Computed values

formula; space group; system; functional; remark; computed minimum vertical band gap [eV]; observed
PbSi4C7; P-6; -1.5% strain applied along the [1-100] axis; HSE06@PBE; -; 0.711; -
zincblende cadmium oxide; -; +0.75% (001) biaxial strain; LAK; -; 0.157; CdO (Fm-3m): smallest direct gap = 2.22 eV (polycrystal, optical, degenerate n-type, annealed at 800 C, Burstein shifted, photocurrent spectroscopy)
GeSi2; Imm2; -; GW (G₀W₀@PBE); -; 1.559; -
CdZnTe2; P3m1; -; PBE0; -; 2.191; -
sulfur (S); P3121; -; GGA-PBE; doubtful: it relaxed to a cell whose proportions differ from the given one's by over 8%; 2.220; -
Al4TeSeS2; -; two-dimensional (2D) nanosheet; HSE06@PBE; -; 2.212; -
AlB7N8; Cm; +3% (001) biaxial strain; PBE0@PBE; -; 6.236; -
cubic CaTiO3; Pm-3m; started as Pm-3m; TPSS; -; 2.471; CaTiO3 (orthorhombic perovskite, Pnma): smallest direct gap = 3.5 eV (Gamma-Gamma, approximate)
HfSSe; P2/m; +0.5% strain applied along the [001] axis; PBE+D3(BJ); -; 0.645; -
InAlO3; R32; at the lattice parameters of GaAlO3; GGA-PBE; -; 4.099; -
YIn3Al2N6; Cm; -; WC; -; 0.871; -
H; I4/mmm; -; rev-vdW-DF2; -; 9.560; H2 (solid, P63/mmc): optical gap = 11.1 eV (solid hydrogen, absorption edge, approximate)
MgSnSeTe; R3m; -; GGA-PBE; doubtful: the gap is so narrow that the bands may be crossed or inverted; 0.579; -
KNaTaNbO6; Pmmm; -2.4% (100) biaxial strain; HSE06@PBE; -; 3.866; -
GeSc2Se2Te2; I-4m2; -; WC; doubtful: the gap is so narrow that the bands may be crossed or inverted; 0.280; -
SrPbSn2O6; P4/mmm; on the lattice of SrCaSn2O6; LDA; -; 2.149; -
GaAlN2; P3m1; -; r²SCAN; -; 3.420; -
Cd2SeTe; P3m1; -; PBEsol0; -; 1.733; -
ZrGeO4; Cmmm; +2% uniaxial strain along [100]; HSE06@PBE; -; 3.161; -
Sn2ZrTiO6; Pmm2; -; HSE; -; 2.677; -
HfSi3O8; Fmm2; -; SCAN; -; 5.423; -
PbSiC2; P3m1; -; GGA-PBEsol; -; 0.740; -
InGaS2; P3m1; -; LDA; -; 0.842; -
HfSnO4; R-3m; -; LDA; -; 2.669; -
cubic Ba2BiSbO6; -; -; GGA-PBE; -; 2.708; -
In3AlN4; Cm; -0.75% (001) biaxial strain; HSE06@PBE; -; 1.364; -
SnCdO2; -; two-dimensional (2D) nanosheet; GGA-PBE; -; 2.519; -
Al2Ga2P3As; Pm; -; GW (G₀W₀@PBE); -; 2.143; -
SnSi5Ge6; Pmm2; +1.5% strain applied along the [010] axis; PBE0@PBE; doubtful: the step to a band edge, which was taken from another method's bands, may not hold here; 1.320; -
Sc2LaAlO6; R3; -; revTPSS; -; 4.424; -
As2Te2ClI; P3m1; -; HSE; -; 1.258; -
In2GaPAs2; Cm; +1% (001) biaxial strain; GGA-PBEsol; doubtful: the gap is so narrow that the bands may be crossed or inverted; 0.084; -